{"formula": "InGaAs2", "sg": "Pna21", "xc": "r2SCAN+rVV10", "mass density [g/cm^3]": 5.52, "energy above the convex hull of competing phases [meV/atom]": 16, "E_coh [eV per atom]": 3.33}
{"formula": "Ca3Ti4N7", "sg": "C2/m, no. 12", "xc": "r2SCAN", "mass density [g/cm^3]": 4.10, "energy above the convex hull of competing phases [meV/atom]": 37, "E_coh [eV per atom]": 5.83, "total density of states (TDOS) at EF [per eV per atom]": 0.19}
{"formula": "BaSe2", "sg": "I4/mcm, no. 140", "xc": "r2SCAN+rVV10", "mass density [g/cm^3]": 5.25, "energy above the convex hull of competing phases [meV/atom]": 12, "E_coh [eV per atom]": 4.17, "measured": "BaSe2 (ThC2 type, C2/c): density = 4.94 g/cm³ (X-ray diffraction)"}
{"formula": "HfTa3B8", "sg": "P6/mmm, no. 191", "xc": "r2SCAN", "mass density [g/cm^3]": 12.05, "energy above the convex hull of competing phases [meV/atom]": 44, "E_coh [eV per atom]": 7.43, "total density of states (TDOS) at EF [per eV per atom]": 0.27}